First-principles data

Within HSE06, intralayer Mo interstitial in free-standing monolayer 2H-MoTe2 (remark: not checked against measurements) is found to have a binding energy of the free neutral atom to the sheet (positive if bound) of 3.37 eV. aluminum and niobium co-doped Hf0.5Zr0.5O2, monoclinic P21/c polymorph, 12.5% and 12.5% of cation sites respectively (zero stress, one Hf12Zr12Al4Nb4O64 special quasirandom structure (SQS)) was studied in LDA (remark: not checked against measurements), where its total energy difference with respect to the polar Pca2_1 polymorph equals -53.7 meV per formula unit. Within r²SCAN with HSE06 band edges, Ce on Si's site in diamond cubic Si (space group Fd-3m) (with the pure elements as reservoirs) (remark: not converged with the cell's size; not checked against measurements) is found to have a formation energy for EF in the middle of the band gap of 2.44 eV and a stable charge state q at midgap EF of 1 e. Within LAK, HfSn (space group P2_13) (r2SCAN lattice parameters and atomic positions) (remark: the lattice has imaginary phonons at 295 K in one or more functionals) is found to have an areal ballistic conductance for transport normal to the (001) plane of 0.491 ×10¹⁵ S/m², an areal ballistic conductance for transport normal to the (110) plane of 0.493 ×10¹⁵ S/m² and an areal ballistic conductance for transport normal to the (111) plane of 0.492 ×10¹⁵ S/m².